rev-vdW-DF2 run on ordered SnCdS₀.₅Se₁.₅ (Pm, #6) finished: lattice constant a = 4.127 Å, lattice constant b = 4.125 Å, lattice constant c = 11.56 Å, β of the conventional cell = 90.04 °